Computed values

Crystal, Case, Method, Remark, "ΔE_seg (bulk Ru substitutional reference, negative = exothermic segregation) [eV]"
Re impurity at the Σ7 (21-30)[0001] symmetric tilt grain boundary in hexagonal close-packed Ru, "one Ru atom replaced by solute per 0.61 nm² of GB, 0.6 Å from the boundary plane", r2SCAN, this method missed its lab check, -0.06